Si dangling bond (backed by three N) with P in place of the Si near the interface of Si3N4 on the polar faces of GaN, 1.0 Å deep in a-Si3N4 on N-face GaN (000-1), interface 2 | HSE06 (remark: one site in one model) | net spin moment of the cell at charge -1: 1 Bohr magnetons | closest-neighbor bond length of the P atom, to N, charge state -1: 1.709 angstrom | Q(P) from IAO analysis, charge state -1: 0.64 e | Hirshfeld spin moment of the P atom carrying the most spin, charge state -1: 0.59 Bohr magnetons
vacant O site near the junction of GeO2 with the (001) surface of Ge, interface 2, depth 0.1 Å into a-GeO2, 2 germanium neighbors | HSE06 (remark: one site in one model) | net spin moment of the cell at charge -2: 0.00 Bohr magnetons | d_min(Ge–Ge) across the vacancy, q = -2: 3.55 angstrom
oxygen-vacancy–hydrogen complex near the interface of an amorphous Al2O3 film on amorphous InGaZnO4, distance from interface 2 into the amorphous InGaZnO4: 6.6 Å | HSE06 (remark: one site in one model; the passivant doesn't stay bonded at the defect) | net spin moment of the cell at charge +2: 1 Bohr magnetons | closest-neighbor bond length of the H atom, to O, charge state +2: 1.005 angstrom | Q(H) from IAO analysis, charge state +2: 0.38 e | Hirshfeld spin moment of the In atom carrying the most spin, charge state +2: 0.32 Bohr magnetons
C dangling bond back-bonded to three Si atoms near the interface of SiO2 on the polar faces of 4H-SiC (model 4), 0.9 Å into the 4H-SiC from its (000-1) carbon-face interface with SiO2 (interface 2) | HSE06 (remark: one site in one model) | net spin moment of the cell at charge +1: 0.00 Bohr magnetons | closest-neighbor bond length of the C atom, to Si, charge state +1: 1.868 angstrom | Q(C) from IAO analysis, charge state +1: -0.59 e
V_O–H complex near the a-Al2O3/bixbyite In2O3(001) interface, in bixbyite In2O3, 0.0 Å from interface 1 | HSE06 (remark: one site in one model; the passivant doesn't stay bonded at the defect) | net spin moment of the cell at charge +3: 0.00 Bohr magnetons | closest-neighbor bond length of the H atom, to O, charge state +3: 0.984 angstrom | Q(H) from IAO analysis, charge state +3: 0.40 e
vacant O site with 2 N occupying 2 adjacent O sites, near the amorphous HfO2/amorphous InGa3Zn2O8 interface, distance from interface 1 into the amorphous InGa3Zn2O8: 0.7 Å | HSE06 (remark: one site in one model; the defect moves or rebonds away from this site) | net spin moment of the cell at charge +4: 2 Bohr magnetons | Hirshfeld spin moment of the N atom carrying the most spin, charge state +4: 1.20 Bohr magnetons
V_O defect in the interface region of a-SiO2 on a-InGaZnO4, interface 2, depth 4.3 Å into a-SiO2, 2 silicon neighbors | HSE06 (remark: one site in one model) | net spin moment of the cell at charge +1: 1 Bohr magnetons | d_min(Si–Si) across the vacancy, q = +1: 5.42 angstrom | Hirshfeld spin moment of the Si atom carrying the most spin, charge state +1: 0.59 Bohr magnetons
Fe on Hf's site in free-standing monolayer 1T-HfS2 | HSE06 (remark: such sites, shapes and spins missed their lab check) | spin magnetic moment per supercell, charge state -2: 4 Bohr magnetons | d_NN(Fe–S), q = -2: 2.55 angstrom | net Bader charge of Fe in the -2 charge state: 1.19 e
an O vacancy near the interface of amorphous HfO2 on amorphous In3GaZn2O8, 4.0 Å into the amorphous In3GaZn2O8 from interface 1, at a site bonded to 3 In + 1 Zn | HSE06 (remark: one site in one model; the defect moves or rebonds away from this site) | net spin moment of the cell at charge +2: 0.00 Bohr magnetons | d_min(In–In) across the vacancy, q = +2: 3.13 angstrom
substitutional germanium (Ge_Zn) with additional hydrogen near the a-Al2O3/a-InGaZn4O7 heterointerface, distance from interface 1 into the amorphous InGaZn4O7: 2.3 Å | HSE06 (remark: one site in one model; its depth differs with its charge) | net spin moment of the cell at charge +3: 0.00 Bohr magnetons
As dangling bond (backed by one As, one Ga and one In) with added F near the interface of Al2O3 on As-terminated In0.5Ga0.5As(001), 0.9 Å into the In0.5Ga0.5As from its upper (001) interface with Al2O3, arsenic-terminated (interface 1) | HSE06 (remark: one site in one model; the passivant doesn't stay bonded at the defect; the defect moves or rebonds away from this site) | net spin moment of the cell at charge -2: 0.00 Bohr magnetons | closest-neighbor bond length of the F atom, to Al, charge state -2: 1.678 angstrom | Q(F) from IAO analysis, charge state -2: -0.57 e
interstitial H defect in the near-interface region of an amorphous HfO2/monolayer MoS2 stack, site in a-HfO2 at 0.2 Å from interface no. 1, bound to 1 O in the +1 state and to 1 Hf in the -1 state | HSE06+D3(BJ) (remark: one site in one model) | net spin moment of the cell at charge -1: 0.00 Bohr magnetons | closest-neighbor bond length of the H atom, to Hf, charge state -1: 1.916 angstrom | Q(H) from IAO analysis, charge state -1: -0.37 e
free-standing 2H-WSe2 monolayer with an B interstitial inside the layer | HSE06 (remark: the same atoms are lower as another defect; such sites, shapes and spins missed their lab check) | spin magnetic moment per supercell, charge state -1: 0.0 Bohr magnetons | d_NN(B–W), q = -1: 2.15 angstrom | net Bader charge of B in the -1 charge state: -0.01 e
Ge_In point defect in suspended monolayer InSe | HSE06 (remark: such sites, shapes and spins missed their lab check) | spin magnetic moment per supercell, charge state -1: 0.0 Bohr magnetons | d_NN(Ge–Se), q = -1: 2.55 angstrom | net Bader charge of Ge in the -1 charge state: 0.55 e
a Si vacancy near the interface of SiO2 on Si(110), 6.7 Å into the Si from interface 1, at a site bonded to 4 Si | HSE06 (remark: one site in one model) | net spin moment of the cell at charge 0: 0.00 Bohr magnetons | d_min(Si–Si) across the vacancy, q = 0: 2.85 angstrom
nitrogen replacing a dangling-bond germanium atom back-bonded to three germanium atoms close to the Ge(001)–Al2O3 interface, 0.3 Å deep in Ge, interface 1, top Al2O3/Ge(001) interface | HSE06 (remark: one site in one model) | net spin moment of the cell at charge +1: 1 Bohr magnetons | closest-neighbor bond length of the N atom, to Ge, charge state +1: 1.897 angstrom | Q(N) from IAO analysis, charge state +1: -0.83 e | Hirshfeld spin moment of the Ge atom carrying the most spin, charge state +1: 0.24 Bohr magnetons
O vacancy near the monoclinic-HfO2(001)/amorphous-SiO2 interface, site 3.5 Å inside monoclinic HfO2, counted from interface 2, coordinated to 3 Hf | HSE06 (remark: one site in one model; the defect moves or rebonds away from this site) | net spin moment of the cell at charge +2: 0.00 Bohr magnetons | d_min(Hf–Hf) across the vacancy, q = +2: 3.21 angstrom
V_O defect in the interface region of a-Al2O3 on a-In3GaZn2O8, interface 2, depth 4.2 Å into a-Al2O3, 3 aluminum neighbors | HSE06 (remark: one site in one model) | net spin moment of the cell at charge +1: 1 Bohr magnetons | d_min(Al–Al) across the vacancy, q = +1: 2.95 angstrom | Hirshfeld spin moment of the Al atom carrying the most spin, charge state +1: 0.47 Bohr magnetons
Pd substituting for W in free-standing monolayer 2H-WS2 | HSE06 (remark: such sites, shapes and spins missed their lab check) | spin magnetic moment per supercell, charge state +1: 1 Bohr magnetons | d_NN(Pd–S), q = +1: 2.32 angstrom | net Bader charge of Pd in the +1 charge state: 0.29 e | d_NN(Pd–S), q = 0: 2.33 angstrom | net Bader charge of Pd in the 0 charge state: 0.32 e | spin magnetic moment per supercell, charge state -1: 1 Bohr magnetons
(110)-oriented Si with a HfO2/SiO2 stack on top, Si dangling bond (backed by three Si, a centre of the Pb family) near the interface, at a depth of 0.9 Å in Si, measured from interface 4 between its lower (110) face and SiO2 | HSE06 (remark: one site in one model) | net spin moment of the cell at charge +1: 0.00 Bohr magnetons | nearest-neighbor distance of the Si atom, to Si, charge state +1: 2.284 angstrom | Q(Si) from IAO analysis, charge state +1: 0.16 e
In at the Sn site of monolayer SnS in its puckered, phosphorene-type phase (free-standing) | HSE06 (remark: such sites, shapes and spins missed their lab check) | spin magnetic moment per supercell, charge state +1: 0.0 Bohr magnetons | d_NN(In–S), q = +1: 2.47 angstrom | net Bader charge of In in the +1 charge state: 1.35 e | spin magnetic moment per supercell, charge state 0: 1 Bohr magnetons | d_NN(In–S), q = 0: 2.55 angstrom | net Bader charge of In in the 0 charge state: 0.98 e
Si dangling bond (backed by two Si and one O) with Sb in place of the Si near the interface of HfO2 on Si(001), 0.5 Å deep in Si, interface 1, top HfO2/Si(001) interface | HSE06 (remark: one site in one model) | net spin moment of the cell at charge -2: 0.00 Bohr magnetons | closest-neighbor bond length of the Sb atom, to Si, charge state -2: 2.506 angstrom | Q(Sb) from IAO analysis, charge state -2: -0.28 e
Nb on Pt's site in free-standing monolayer 1T-PtSe2 | HSE06 (remark: such sites, shapes and spins missed their lab check) | spin magnetic moment per supercell, charge state +1: 0.0 Bohr magnetons | d_NN(Nb–Se), q = +1: 2.48 angstrom | net Bader charge of Nb in the +1 charge state: 1.79 e | spin magnetic moment per supercell, charge state 0: 1 Bohr magnetons | d_NN(Nb–Se), q = 0: 2.49 angstrom | net Bader charge of Nb in the 0 charge state: 1.67 e
near-interfacial N-DB (backed by 2 Si, H added) in the Si3N4/Si(001) stack, in the silicon, 0.7 Å away from interface 1 | HSE06 (remark: one site in one model) | net spin moment of the cell at charge 0: 0.00 Bohr magnetons